Calculated properties

ωB97M(2)//PBE0-D3(BJ) gives the gas-phase reaction Zn(NMe2)2 + NH3 → Zn(NH2)(NMe2) + HNMe2 (remark: not checked against measurements) a reaction enthalpy ΔHr at T = 298 K of -6.0 kJ mol⁻¹.
RPBE//r²SCAN+rVV10 gives the reaction Ti(NMe2)4 → Ti(NMe2)3* + NMe2* (dissociative adsorption) on bare Mo(110) (1.12 nm² cell) (remark: not checked against measurements) an adsorption energy prior to reaction, negative for binding of 0.04 eV, an E(product) − E(separated reactants) of 0.37 eV and a best-site reaction energy, separated reactants to product (best of the sites found) of -0.47 eV.
HSE06 hybrid DFT predicts that a Mo interstitial defect in YAG (yttrium aluminium garnet) (Ia-3d, #230) has a nearest-neighbour distance dNN of Mo (neighbour: O), charge 0 of 2.16 Å.
rev-vdW-DF2 on r²SCAN+rVV10 geometries gives one Sb adatom on free-standing 1L 1H-MoS2 with one substitutional Nb (Nb_Mo) (remark: the same calculation in r2SCAN+rVV10 missed its lab check) an adsorption energy at the most stable site, relative to the isolated atom (positive = bound) of 1.47 eV, a relative energy of the permeation transition state (reference: isolated atom) of 4.99 eV, a most favourable site energy, adatom on the perfect sheet taken as zero of -0.98 eV and an energy difference between the penetration transition state and an adatom on the pristine sheet, positive if the transition state is higher of 5.48 eV.
transition-state theory on optB88-vdW//r²SCAN+rVV10 predicts that HfCl4 adsorbed on a full inhibitor layer of pyridine (bound by pyridine + H* → C5H6N*; 1.4 per nm²), less one molecule per cell, on a-TiO2 with a surface OH coverage of 4.1 per nm² (at a gas pressure of 10 Pa, in a 1.46 nm² simulation cell) (remark: not checked against measurements; one patch of a glass that a learned potential made; with estimated vibrations) has a log10(equilibrium coverage) of the molecularly adsorbed species at 250 °C, as a fraction of sites and with reactions neglected of 0.0.
rev-vdW-DF2//r²SCAN+rVV10 predicts that the reaction MoOF4 → MoOF4* (in which the surface's Si-H bond parts) on 2×1-reconstructed Si(100) with both atoms of each dimer terminated by one H apiece (slab cell with a surface area of 1.18 nm²) (remark: r2SCAN+rVV10 missed its lab check on barriers; a higher saddle may lie on the way; a spin crossing wasn't calculated; an electron probably moves on adsorption; its electronic state is in doubt; the path was followed in a higher electronic state) has an activation energy from the adsorbed state of 1.29 eV.
r²SCAN+rVV10 gives Dy-doped wurtzite GaN with Dy on 16.7% of cation sites (fully relaxed, single Ga40Dy8N48 SQS) (remark: not checked against measurements) an a-axis lattice constant of 3.284 Å and a cell parameter c of 5.253 Å.
transition-state theory on optB88-vdW//r²SCAN+rVV10 predicts that the reaction O-H* + GeCl4 → O-GeCl3* + HCl on a-Al2O3 with a surface OH coverage of 7.2 per nm² (at a gas pressure of 10 Pa, in a 1.11 nm² simulation cell) (remark: r2SCAN+rVV10 missed its lab check on sticking probabilities; one patch of a glass that a learned potential made; the slab has a lower form) has a base-10 logarithm of the reverse rate coefficient in s⁻¹ at 250 °C of 9.1 and a log10 of the reaction probability per surface collision at 250 °C of 0.0.